Calculated properties

A (010)-cut slab of FeCoSi (ca. 7 Å thick) was studied in BEEF-vdW, where its theoretical energy band gap equals 0.00 eV.
the tetragonal Ti2Cr (101) surface (No. 139) (11.6 Å slab) was studied in PBEsol, where its E_vac − E_F equals 3.50 eV.
Within GW (G0W0 from r2SCAN), a Te-for-I substitution (Te_{I}) (next to 4 K and 2 Na) in orthorhombic K3Na2I5 (No. 71) (site fraction 1/15) (remark: doubtful) is found to have a theoretical maximum bandgap in the neighbourhood of the Fermi energy of 2.611 eV.
Within SevenNet-l3i5 (machine-learned potential), a neutral Si vacancy (site 3 of 4) in CaY3Si8 (P-4m2) (24-atom cell, from the pure elements) (remark: doubtful: it relaxed to a cell whose proportions differ from the given one's by over 8%) is found to have a formation energy of -0.30 eV.
Within r2SCAN+D3(BJ)-ATM, a neutral vacancy on the As sublattice (V_{As}) (site 5 of 5) in tetragonal InAl3As4 (No. 115) (vs. pure elements, 32 atoms/cell) (remark: doubtful: it includes the strain energy of another functional's geometry) is found to have a formation energy of 4.39 eV.
Hf3TiBi2P2 (P3m1) was studied in r2SCAN, where its formation energy per atom equals -0.90 eV/atom.
orthorhombic NbAl2Co (No. 69) was studied in r2SCAN, where its ρ_calc equals 5.654 g/cc, its nearest-neighbor distance averaged over all atoms equals 2.714 Å, its average distance d_avg from Al to the 12 nearest atoms equals 2.777 Å and its average distance d_avg from Co to the 12 nearest atoms equals 2.777 Å.
Within PBEsol, a F-for-O substitution (F_{O}) in tetragonal Ba2HfNbO6 (No. 139) (site fraction 1/18) is found to have a density of electronic states g(E) within roughly 0.4 eV on either side of the Fermi level of 0.280 states/eV per atom.
Within PBEsol, a Sn-for-Mo substitution (Sn_{Mo}) in 2H-molybdenum diselenide (site fraction 1/8) (remark: doubtful: it includes the strain energy of another functional's geometry) is found to have a substitution energy E_sub of 4.57 eV.
A two-dimensional structure of rhombohedral GeSe (germanium selenide) (No. 166) (1 layer thick) was studied in LDA (VWN), where its electron effective mass equals 0.30 m_e.
Within r2SCAN, the (100) surface of In3N2P (Imm2) (5.6 Å film) is found to have a γ_surf of 1.07 J/m2.
A Sb-for-Ni substitution (Sb_{Ni}) in LiNbO3-type nickel titanate (site fraction 1/8) was studied in PBEsol (remark: not the ground state), where its theoretical maximum bandgap in the neighbourhood of the Fermi energy equals 0.627 eV and its theoretical E_LUMO − E_HOMO equals 0.000 eV.
the hexagonal ScMoC2 (11-20) surface (No. 194) (7.8 Å slab) was studied in mBEEF, where its density of electronic states g(E) within roughly 0.2 eV on either side of the Fermi level equals 0.526 states/eV per atom.
Within OFR2, the tetragonal Mg5LaAg4 (101) surface (No. 123) (9.7 Å slab) (remark: doubtful: it includes the strain energy of another functional's geometry) is found to have a γ_surf of 1.01 J/m2.
The (11-20) surface of In3AlSb4 (P3m1) (11.3 Å film) was studied in HSE03, where its VBM depth below vacuum equals 5.00 eV.
Within PBEsol+D3, the (11-20) surface of CsBrF6 (R-3m) (5.8 Å film) is found to have a theoretical direct band gap of 3.956 eV.
Zn4P2SbAs5 (Cm) was studied in r2SCAN, where its mixing energy relative to Zn2PSb3 and Zn2PAs3 in the Cmc21 structure equals -2.240 meV/atom.
the orthorhombic RhNi3Si2 (010) surface (No. 26) (13.8 Å slab) was studied in PBEsol, where its γ_surf equals 2.44 J/m2.
A neutral Pd-on-Ni antisite (6-fold site) in PdNi5Se8 (I-4m2) (28-atom cell) was studied in r2SCAN, where its average displacement of first-nearest-neighbor atoms away from the defect site equals 0.096 Å and its maximum host-atom displacement equals 0.113 Å.
monoclinic Sn4BiAs2 (No. 12) was studied in PBEsol, where its lattice parameter a equals 7.173 Å, its b-axis lattice constant equals 4.172 Å, its lattice constant c equals 12.62 Å, its ρ_calc equals 7.467 g/cc, its nearest-neighbor distance averaged over all atoms equals 2.886 Å and its average distance d_avg from As to the 6 nearest atoms equals 2.877 Å.
Within N12, a P-for-O substitution (P_{O}) (next to 1 Ga and 2 Ge) in α-Ga4GeO8 (site fraction 1/24) is found to have a total spin moment m_s of the cell of 1 Bohr magnetons and a largest local spin magnetic moment μ_spin of 0.368 Bohr magnetons.
Within MACE-MPA-0 (machine-learned potential), trigonal AlGaSi2O6 (No. 157) is found to have a bulk modulus B of 145 GPa.
Within r2SCAN, tetragonal MgBeZn2O4 (No. 121) is found to have an electron effective mass of 0.32 m_e.
A Ti-for-Mn substitution (Ti_{Mn}) in tetragonal MnCoNi2 (No. 123) (site fraction 1/8) was studied in PBEsol+DMFT, where its maximum long-time d-shell magnetic moment in the paramagnetic phase equals 3.367 Bohr magnetons and its largest unscreened (instantaneous) d-shell local moment equals 3.568 Bohr magnetons.
Within MACE-MPA-0 (machine-learned potential), orthorhombic TiNiAl3 (No. 63) (remark: doubtful: it relaxed to a cell whose proportions differ from the given one's by over 8%) is found to have a bulk modulus B of 123 GPa.
Within HISS, a (0001)-cut slab of BaPb3 (roughly 14 Å in thickness, outermost Pb sites occupied by In) is found to have an E_vac − E_F of 3.18 eV.
Neutral H at an interstitial site (H_{i}) in orthorhombic Ga5AlSb6 (No. 25) (simulation box of 24 atoms) was studied in PBEsol+D3(BJ), where its theoretical E_LUMO − E_HOMO equals 0.000 eV.
the monoclinic BaSF (100) surface (No. 12) (5.9 Å slab) was studied in PBEsol, where its γ_surf equals 0.63 J/m2.
Within HSE06, CoPt3Cu2 (Pmm2) (remark: doubtful: it includes the strain energy of another functional's geometry) is found to have a formation energy per atom of -0.16 eV/atom.
A neutral vacancy on the O sublattice (V_{O}) in orthorhombic AgBi3O4Br2 (No. 38) (simulation box of 30 atoms) was studied in HSE06, where its theoretical maximum bandgap in the neighbourhood of the Fermi energy equals 1.802 eV and its theoretical E_LUMO − E_HOMO equals 1.802 eV.
Li substituting for Mg in MgRuIrGe (F-43m) (1 in 8) was studied in TM, where its density of electronic states g(E) within roughly 0.4 eV on either side of the Fermi level equals 0.505 states/eV per atom.
Within HSE06, the orthorhombic HfCoGe (001) surface (No. 62) (7.1 Å slab) is found to have an E_vac − E_F of 3.87 eV.